First-principles data

formula	space group	system	method	remark	result	experiment
diiron silicide	P-3m1, trigonal	As_Si defect, substituted fraction x = 1/12	r2SCAN	doubtful	near-Fermi-level density of states (DOS, window half-width ≈ 0.4 eV) 0.416 states/eV per atom; spin polarisation near the Fermi level 41.18 %; total spin moment ms of the cell 25.03 μ_B; largest on-site spin moment 2.803 μ_B	-
Ba2TiRuO6	Cmmm	K substituting for Ba, 1 in 6	EV93	-	near-Fermi-level density of states (DOS, window half-width ≈ 0.4 eV) 0.318 states/eV per atom; spin polarisation near the Fermi level -8.84 %; total spin moment ms of the cell 4.161 μ_B; largest on-site spin moment 1.287 μ_B	-
SrPb2Te3	P-3m1	(11-20) surface, 4.6 Å film	sX-LDA	-	computed minimum vertical band gap 2.340 eV	-
Pt2Cu	P6_3/mmc, hexagonal	(0001) face, thickness t = 19.7 Å	PBEsol	-	specific surface energy 1.3 J m-2	-
GdCd3	P6_3/mmc, hexagonal	(0001) face, thickness t = 7.4 Å	HSE06	-	computed bandgap energy 0.0 eV	-
HfTi5N6	P4/mmm, tetragonal	O_N defect (site 3 of 4), substituted fraction x = 1/24	PBEsol	-	near-Fermi-level density of states (DOS, window half-width ≈ 0.4 eV) 0.406 states/eV per atom	-
wurtzite GaAs	P63mc	Li substituting for Ga, 1 in 18	r2SCAN	-	computed width of the largest electronic gap close to EF 0.934 eV; computed occupied-unoccupied gap 0.000 eV	undoped GaAs (F-43m): band gap 1.5 eV (300 K)
HfRhPtAl	I-4m2	Ga substituting for Al, 1 in 8	PET-OMat-S (machine-learned potential)	-	ΔE_sub 0.4 eV	-
Ti5Ru6Sb	Immm, orthorhombic	V_Ru[0] defect (next to 6 Ru, 1 Sb and 7 Ti), calculated in a cell of 24 atoms	PBEsol	doubtful: the average over energy may be far from the value at the Fermi level itself, and can even change the other way	near-Fermi-level density of states (DOS, window half-width ≈ 0.4 eV) 0.305 states/eV per atom	-
Li2Ga2SeTe3	C2	-	TASK	-	electron effective mass m* 0.59 m₀	-
SrCuMnSe3	P2_1/m, monoclinic	V_Sr[0] defect, calculated in a cell of 24 atoms	PBEsol+DMFT	-	maximum PM-phase persistent d-shell moment 4.091 μ_B; largest instantaneous d-electron local moment 4.185 μ_B	-
r-TiAl2	-	Ni_Ti defect, substituted fraction x = 1/8	HSE06	-	ΔE_sub 0.9 eV	-
HfTiCoIn	P4mm	-	PBEsol	-	lattice parameter a 2.954 Å; lattice parameter c 7.712 Å; calculated density 9.875 g/cm³; nearest-neighbor distance averaged over all atoms 2.680 Å; minimum interatomic distance 2.524 Å	-
Sc4PdAu2Ga	R-3m, rhombohedral	Pd_Au[0] defect, 32-atom cell, μi = μi(pure element)	MACE-MPA-0 (machine-learned potential)	-	ΔEf -0.2 eV	-
Ca2IrRh3	R-3m	Mn substituting for Ir, 1 in 4	r2SCAN	-	near-Fermi-level density of states (DOS, window half-width ≈ 0.4 eV) 0.813 states/eV per atom; spin polarisation near the Fermi level -4.02 %; total spin moment ms of the cell 5.423 μ_B; largest on-site spin moment 3.936 μ_B	-
Ga4Al2P3Sb3	Pm, monoclinic	V_Sb[0] defect (next to 2 Al and 2 Ga), 24-atom cell, μi = μi(pure element)	HSE06	doubtful: it includes the strain energy of another functional's geometry	ΔEf 3.3 eV	-